bare Co(0001) versus methylated amorphous SiO2 (SiOCH model) with 2.8 Si-CH3 per nm² and 1.4 OH per nm², initial uptake of bis(ethylcyclopentadienyl)ruthenium after the inhibitor ethanol (100 Pa; a full layer wherever it stays), precursor at 10 Pa; transition-state theory on r2SCAN+rVV10 (no better than guessing on published processes) (remark: this method missed its lab check on sticking probabilities; first steps on ideal surfaces, not a film's selectivity; one patch of a glass that a learned potential made; the slab may have a lower form; this approach missed its lab check on selectivity; uptake on Co(0001) is rough; uptake on SiOCH is rough); log10 of the uptake rate on Co(0001) over that on SiOCH (250 °C) -4.1; log10 of the uptake rate on Co(0001) over that on SiOCH (350 °C) -4.3